Simulation summary

Crystal & Method & Δz of Mn from the topmost clean-surface atoms (positive outward) [Å] & Mn displacement from the ideal lattice site [Å] & d_min(Mn–Mo) [Å] & Bader effective charge of Mn [e] & max. host atom displacement [Å] \\
\hline
Mn_Mo in Mo(111) (site depth 2.5 Å) & rev-vdW-DF2 & -2.43 & 0.02 & 2.27 & -0.04 & 0.17 \\